Simulation summary

## Si vacancy containing 4 H atoms close to the interface between Si4O5N2 and the underlying Si(001), 1.0 angstroms inside the silicon from interface 1
r2SCAN results
remark: one site in one model; one charge is only metastable; the defect moves or rebonds away from this site; the same calculation in HSE06 missed its lab check
Fermi energy relative to the Si VBM at which charge states +1 and 0 are equally stable: -1.11 eV

## Si vacancy containing 4 H atoms close to the interface between HfO2 and the underlying Si(001), depth 3.1 Å in the Si, upper (001) face against HfO2, interface 1
r2SCAN results
remark: one site in one model; its depth differs with its charge; the same calculation in HSE06 missed its lab check
Fermi energy relative to the Si VBM at which charge states +2 and +1 are equally stable: 0.08 eV
Fermi energy relative to the Si VBM at which charge states +1 and 0 are equally stable: 0.21 eV

## interstitial H near the SiO2/Si(110) interface, interface 1, 0.3 Å deep in Si, 1 bonded Si neighbours when charged +1, 1 when charged -1
HISS results
remark: one site in one model; one charge is only metastable; its rebonding leaves an atom further out short of a bond; the same calculation in HSE06 missed its lab check
Fermi energy relative to the Si VBM at which charge states +1 and 0 are equally stable: 1.49 eV

## interstitial N near the interface of HfO2/SiO2 on Si(001) (model 2), 0.3 Å into the amorphous SiO2 from interface 3, the second interface of SiO2 with HfO2, bonded to 1 Hf + 1 O + 1 Si at charge 0, bonded to 1 O + 2 Si at charge -1
HISS results
remark: one site in one model; its depth differs with its charge; the same calculation in HSE06 missed its lab check
Fermi energy relative to the Si VBM at which charge states 0 and -1 are equally stable: 0.08 eV